Q: What does r2SCAN+rVV10 give for the reaction O-Ru(C5H5)* + O3 → O-Ru(C5H5O3)* (oxidant's insertion; following O-H* + RuCp2 → O-Ru(C5H5)* + CpH; the grafted Ru is bonded to one O and one OH of the surface) on α-cristobalite SiO2(101) with 4.9 single silanols per nm² (1.63 nm² cell) (remark: its electronic state is in doubt; the surface has already gained unpaired spins)?
A: The ZPE correction to the activation barrier, relative to the adsorbed state is -0.02 eV.

Task: estimate the PBEsol on HSE06 geometries result for Sc on Hf's site next to Si on Hf's site in monoclinic HfO2 in P21/c (charge 0, spin 1/2, about C1 symmetry) (remark: a lower, rearranged state exists).
Answer: total spin population on the Hf atoms -0.01 electrons, total spin population on the O atoms 1.01 electrons, total spin population on the Sc atoms 0.00 electrons and total spin population on the Si atoms 0.00 electrons